Simulation summary

Calculations on an O atom (bonded to 2 In and 2 Zn; 3.48 Å from the defect) at interstitial H (charge -1; as a hydroxyl; nearest metals Zn at 2.4 Å, Zn at 2.5 Å, Ga at 2.5 Å, In at 2.8 Å and Ga at 3.0 Å) in a-InGaZnO (In:Ga:Zn = 2:1:3) with HSE06 on r2SCAN geometries (remark: such values missed their lab check; a learned potential made the glass; metals trap two of the electrons, and in HSE06 such forms are almost never as stable as charge +1; includes a lasting rearrangement of the glass) yield a quadrupole coupling C_Q of ¹⁷O of -4.11 MHz. With ωB97M-V/SMD//B3LYP-D4, we obtain for Si–O bond cleavage in Si(OSiH3)F2-OSiH3 (a cluster model of SiO2) by HF2⁻ in aqueous solution (4 further explicit waters, etchant at 1 mol/L, an alternative to the lowest path found, associative path) (remark: this method missed its lab check) a Gibbs energy barrier at 25 °C (largest rise from the reactants or any minimum reached first) of 28.1 kJ/mol. Calculations on a free-standing Hf0.5Zr0.5O2 slab (parent phase: polar orthorhombic Pca21, orientation: (111), cation layers: 10) (polar axis c, Hf and Zr in alternate planes, with 4 H2O taken up on each face and 1 × (H⁺ taken off on the positive face and H⁺ added on the negative face) per 45 Å² cell) with r2SCAN+rVV10 (remark: not checked against measurements; some molecules are loosely bound and turn easily; sensitive to the arrangement of H; the k-mesh can miss a band edge) yield an ionisation energy (polarization's positive face) of 5.74 eV, an ionisation energy (polarization's negative face) of 4.89 eV, an electron affinity (polarization's positive face) of 1.54 eV, an electron affinity (polarization's negative face) of 0.69 eV and a calculated band gap (counting any surface states) of 4.21 eV. Calculations on Mo substituting for Ni at the Σ3 (111)[1-10] symmetric tilt grain boundary in CsCl-type NiAl (one solute atom per 0.57 nm²) with DFT (PBEsol) (remark: not checked against measurements) yield a segregation energy from a substitutional site in bulk NiAl (negative if bound) (most stable site) of -0.28 eV. With r2SCAN+rVV10, we obtain for the band of the umbrella of CH3 bonded to N (mixed with the antisymmetric deformation of CH3 bonded to N; 7 modes per cell) at the reacting site after the step Hf(NMe2)4 → Hf(NMe2)3* + NMe2* on clean GaN(10-10) slab (1.0 nm² cell) (remark: the product may have lower forms) a harmonic wavenumber (intensity-weighted mean) of 1426 cm-1 and a harmonic wavenumber with D in place of H of 1063 cm-1. With DFT (r2SCAN), we obtain for the 10 O atoms (those within 4 Å of the defect) at an O vacancy (charge 0; the missing O was bonded to 2 In and 2 Zn; nearest metals Zn at 2.1 Å, Zn at 2.2 Å, In at 2.3 Å, In at 2.6 Å and Zn at 3.3 Å) in indium zinc oxide (amorphous, 1 In per 2 Zn) (remark: not checked against measurements; a learned potential made the glass) a mean initial-state O 1s binding-energy shift (relative to the same atoms without the defect) of 0.03 eV. Calculations on substitutional Ag at the Ti site 0.2 Å below the Si/Ti-terminated Ti5Si3(0001) surface with r2SCAN+rVV10 on rescaled rev-vdW-DF2 geometries (remark: the same calculation in rev-vdW-DF2 missed its lab check on pure metals; the slab may have a lower magnetic state; reference state: not fully relaxed) yield a segregation energy (from the like site 5.1 Å deep, negative if this site is favored) of -1.36 eV. With HISS + one-dimensional multiphonon theory with HSE06 coupling, we obtain for As replacing N (As_N) in aluminum nitride (AlN) (net spin 2 μB at charge +2 and 1 μB at charge +1) (remark: the spin is unsure; from an extrapolated curve; other routes probably dominate; such values missed their lab check badly, and real capture can be far faster) a direct multiphonon capture cross-section at 300 K (hole capture at charge +1) of 4.6e-21 cm². With rev-vdW-DF2, we obtain for outward P diffusion at PtSi(011) (Si-terminated) (axes b < a < c, 1.3 P atoms/nm², from its most stable site up to 2.37 Å deep to that on the surface) (remark: not checked against measurements; metastable, as a structure with a displaced host atom lies over 1 eV lower; the saddle leads to a state with a displaced host atom) an overall barrier (without zero-point energy) of 0.22 eV, a zero-point correction to the barrier of -0.02 eV and a rate prefactor (300 °C) of 6.2e+12 s⁻¹. With DFT (r2SCAN), we obtain for As on P's site at the P core of the 30° Shockley partial in InP (space group F-43m) (Burgers vector 1/6⟨112⟩, line along ⟨110⟩, glide plane (111), core structure: glide set, with its core atoms paired along the line, one defect per 16.7 Å of line) (remark: this method missed its lab check in Si) a binding energy to the dislocation (positive if they attract, charge 0) of 0.09 eV. With ωB97M-V/C-PCM//B3LYP-D4, we obtain for Ge-Ge bond cleavage by F⁻ in the germanium cluster model GeH2(GeH3)-GeH3 in water (1 further explicit water, etchant at 1 mol/L, direct path with no adduct) (remark: this method missed its lab check; with so few waters the barrier may be far off; ωB97M-V's barriers for Ge and SiGe are far above those from measured etch rates) a Gibbs energy barrier at 25 °C (largest rise from the reactants or any minimum reached first) of 112.3 kJ/mol and a log10 of the Eyring rate per bond in s⁻¹ (25 °C, 1 mol/L of etchant) of -6.9. Calculations on a Zn atom (bonded to 4 O; 3.76 Å from the defect) at an O vacancy holding one H (charge -1; as H on metal; the missing O was bonded to 3 Ga; nearest metals Ga at 1.7 Å, Ga at 2.0 Å, Ga at 2.2 Å, Ga at 3.0 Å and Zn at 3.3 Å) in amorphous InGaZnO4 (cooled at 3 K/ps) with DFT (r2SCAN) (remark: such values missed their lab check; a learned potential made the glass; metals trap two of the electrons, and in HSE06 such forms are almost never as stable as charge +1) yield a quadrupole coupling C_Q of ⁶⁷Zn of 13.6 MHz and a field-gradient asymmetry η of 0.80. With transition-state theory on rev-vdW-DF2//r2SCAN+rVV10, we obtain for the reaction O-H* + O-AlCl2* → (O)2AlCl* + HCl (later ligand exchange; following O-H* + AlCl3 → O-AlCl2* + HCl; the grafted Al is bonded to one O and two OH of the surface) on α-phase Al2O3(0001) surface after hydroxylation, with an areal density of bridging OH of 15.3 nm⁻² (1.37 nm² cell) (remark: r2SCAN+rVV10 missed its lab check on barriers; the products lie above the transition state) a log10 of the rate constant of crossing the barrier in s⁻¹ (100 °C) of 6.8, a log10 of the rate constant of crossing the barrier in s⁻¹ (200 °C) of 8.0, a log10 of the rate constant of crossing the barrier in s⁻¹ (300 °C) of 8.8 and a log10 of the rate constant of crossing the barrier in s⁻¹ (400 °C) of 9.3. Calculations on Al(CH3)2Cl* ⟶ Al(CH3)2* + Cl* on a 8.6 nm⁻² Cl-precovered, Al-terminated Al3Ta(110) surface (1.4 nm² cell) with rev-vdW-DF2 (remark: this method missed its lab check on clean surfaces' barriers; the layer has a lower arrangement that the search missed; the surface itself rearranges; the layer rearranges into a higher form than its reference, and a lower one may exist; may include a further rebuilding of the surface) yield an energy of the transition state relative to the gas-phase reactant of 1.61 eV. Calculations on substitutional Ga on the Al site near the interface of Al2O3 on GaN(0001) (4.8 Å into the amorphous Al2O3 from interface 1, the Ga face, (0001), of GaN against Al2O3, at a site bonded to 4 O) with HISS (remark: one site in one model; one charge is only metastable; the glass itself may hold the carrier; the same calculation in HSE06 missed its lab check) yield a transition level above valence band of GaN (0/-1) of 4.41 eV. Calculations on water attack on the Si-O bond of SiH3-OH, assisted by H3PO4, in aqueous solution (3 further explicit waters, etchant at 1 mol/L, associative path) with LC-ωPBE-D3(BJ)/SMD//B3LYP-D4 (remark: this method missed its lab check; in ωB97M-V/SMD it lies below a neighboring minimum, so is no barrier from that side) yield a Gibbs energy of the first transition state relative to the separated reactants (Si-O forms and H transfer, 25 °C) of 47.3 kJ/mol and a Gibbs energy of the second transition state relative to the separated reactants (Si-O breaks and H transfer, 25 °C) of 47.9 kJ/mol. With DD-RSH-CAM, we obtain for Ir replacing Mo (Ir_Mo) in 2H-molybdenum diselenide a distance from the Ir atom to its nearest neighbour, Se (charge +1) of 2.43 Å, a displacement of the Ir atom from the lattice site (charge +1) of 0.31 Å, a distance from the Ir atom to its nearest neighbour, Se (charge 0) of 2.44 Å, a displacement of the Ir atom from the lattice site (charge 0) of 0.31 Å, a distance from the Ir atom to its nearest neighbour, Se (charge -1) of 2.39 Å and a displacement of the Ir atom from the lattice site (charge -1) of 0.63 Å. With HSE06 on r2SCAN geometries, we obtain for a Ga atom (bonded to 5 O; 3.14 Å from the defect) at interstitial H (charge -1; as H on metal; nearest metals In at 1.8 Å, In at 2.3 Å, Ga at 2.4 Å, Ga at 2.7 Å and Ga at 3.1 Å) in a-InGaZnO (In:Ga:Zn = 1:3:2) (remark: such values missed their lab check; a learned potential made the glass; usually not the lowest form at this charge; includes a lasting rearrangement of the glass) a quadrupole coupling C_Q of ⁷¹Ga of -23.2 MHz. With r2SCAN with HSE06 band edges, we obtain for Au at an interstitial site (Au_i) in cubic ceria (in the growth that favours it most, with chemical potentials relative to the elements of 0 eV for Au) (remark: a lower state may be missing; the defect may not keep this charge in a larger cell; not checked against measurements) a formation energy with Fermi level at valence band top (charge -1) of 9.85 eV. Calculations on the insertion reaction SiCl4 + GeH2 → GeH2ClSiCl3 in the gas phase with PBE0-D3(BJ)//ωB97X-D3(BJ) (remark: the same calculation in ωB97M-V missed its lab check on activation energies) yield an activation enthalpy at 298 K (from separated reactants, singlet path) of -7.1 kJ/mol. Calculations on As migration by the vacancy mechanism in theta-TaN (space group P-6m2) (path: the lowest for long-range travel within one plane, on N's site, paired with a vacancy of N) with DFT (r2SCAN) (remark: a rival form or path lies close; a doubtful electronic state; not checked against measurements) yield a lowest principal value of the saddle's elastic dipole less the ground state's orientation average (positive if it expands the crystal) of 0.0 eV, a middle principal value of the saddle's elastic dipole less the ground state's orientation average (positive if it expands the crystal) of 2.1 eV and a highest principal value of the saddle's elastic dipole less the ground state's orientation average (positive if it expands the crystal) of 10.8 eV. Calculations on an F atom (in C4HF6; bonded to C, and to Hf of the surface) of reacted hexafluorobutadiene (turned into C4HF6 (with H from the slab, on Hf and O)) on hydroxylated monoclinic HfO2(001), with 7.6 bridging OH per nm² (coverage 0.95 per nm²) with r2SCAN on r2SCAN+rVV10 geometries (remark: other products may be lower) yield a Bader charge of F (ground state) of -0.66 e, a Bader charge of F (with the core hole, counting its charge) of 0.02 e and an adsorbate's gain of Bader electrons with the core hole (which overstates the charge transfer) of 0.14. With rev-vdW-DF2 on r2SCAN+rVV10 geometries, we obtain for the reaction Si-O + NH3 → Si-NH2 + H-O of one molecule with one Si-O bond in non-crystalline La2Si2O7 (at one 1.64 Å bond picked for a low product, with the attacked Si bonded to 4 O, and the leaving O to 1 Si and 2 La at angles of 86° and 165° to the bond) (remark: barely checked against measurements; a learned potential made the glass; other bonds change too; probably about 0.2 eV too low, to judge by coupled cluster on molecules; the search is unsure in glasses with a metal; includes the molecule's move from another atom, where it may react more easily) an activation barrier (from the molecule's lowest state beside the bond) of 2.65 eV. With optB88-vdW//rev-vdW-DF2, we obtain for dissociation of adsorbed O2 into 2 adsorbed O on Ru(10-15) precovered with 2.4 N,N'-dimethylacetamidinate per nm² (1.69 nm² cell, Me-amd: N,N'-dimethylacetamidinate) (remark: the same calculation in rev-vdW-DF2 missed its lab check on clean surfaces' barriers; any barrier to entering the layer is left out) an energy of the transition state relative to the gas-phase reactant of -2.37 eV. Calculations on the band of the skeletal bend at CH bonded to two C, Ir and Pt (mixed with the skeletal bend at CH bonded to two C and Pt; the lower in wavenumber of 2 such; one mode per cell) at the reacting site after the step Pt(MeCp)Me3 → C9H15Pt* + H* (Pt(MeCp)Me3 dissociates at a C-H bond of the ring's methyl) on bare Ir(111) (1.0 nm² cell) with r2SCAN+rVV10 (remark: the product may have lower forms) yield a share of the named motion in the band of 41 %. With r2SCAN+rVV10, we obtain for polar orthorhombic (Pca21) ZrO2 with Ba on 6.25% of the cation sites and compensating vacancies on 3.12% of the O sites ((001) film at -2% biaxial strain, one quasi-random Zr30Ba2O62 cell, uniform polarization reversal through the tetragonal structure) (remark: not checked against measurements; the tetragonal structure is distorted; the reversed state isn't stable) a barrier to reach the tetragonal phase of 39.1 meV per formula unit. Calculations on a C atom (in C2H6N; bonded to 3 H and N; one of 2 alike) of reacted Sn(NMe2)4 (split into C6H18N3Sn (on Ge) and C2H6N (on Ge)) on bare Ge(100), with buckled dimers (p(2×2)) (coverage 0.78 per nm²) with PBEsol ΔSCF on r2SCAN+rVV10 geometries (remark: not checked against measurements; other products may be lower) yield a core-level C 1s binding-energy shift (relative to C bonded to 3 H and N in gaseous Sn(NMe2)4) of -1.15 eV. With HSE06 ΔSCF on r2SCAN geometries, we obtain for an Al–Na defect pair (Al_Mg–Na_Mg) in magnesium oxide (MgO) (charge 0, atom: O with 1 Al at 1.94 Å, 4 Mg at 2.02 to 2.27 Å and 1 Na at 2.22 Å, 1.9 Å from the defect) (remark: such values missed their lab check) a core-level O 1s binding-energy shift (relative to the perfect crystal) of 0.02 eV. With hybrid DFT (HSE06), we obtain for interstitial H near the a-Y2O3/a-SiO2 interface (3.9 Å into the amorphous SiO2 from interface 1, bonded to 1 O at charge +1, bonded to 1 Si at charge -1) (remark: one site in one model; its depth differs with its charge; this method missed its lab check) an effective correlation energy U (charge 0) of -1.58 eV. Calculations on GaN (P63mc) with Sb on 6.25% of the N sites (2.7×10²¹ cm⁻³) (periodic array of neutral dopants, at the undoped r2SCAN lattice, no spin-orbit coupling) with HSE06 on r2SCAN geometries (remark: not checked against measurements; the valence band edge is ill-defined) yield a calculated mean energy of the second-lowest Sb p level in the gap (above the valence band edge) of 0.78 eV, a calculated bottom of the second-lowest Sb p level in the gap (above the valence band edge) of 0.63 eV, a calculated top of the second-lowest Sb p level in the gap (above the valence band edge) of 0.86 eV, a filling of the second-lowest Sb p level in the gap of 100 % and a share on Sb of the second-lowest Sb p level in the gap of 41 %. Calculations on hydrogen interstitial (H_i) in amorphous In-Nb oxide with In:Nb = 5:1 (charge -1, as a hydroxyl whose O is bonded to Nb at 2.09 Å, In at 2.23 Å, with the next O 1.94 Å from H) with DFT (r2SCAN) (remark: a learned potential made the glass; this method's wavenumbers just missed their lab check) yield a harmonic O-H stretch wavenumber of 3546 cm-1, a O-H bond length of 0.975 Å and a Bader charge of H of 0.60 e. Calculations on diffusion of the pair of substitutional Mg and a vacancy on Si sites along the (011) twin boundary in MnP-type NiSi with RPBE (remark: not checked against measurements) yield a segregation energy from the same defect in bulk NiSi (negative if bound) of -0.35 eV.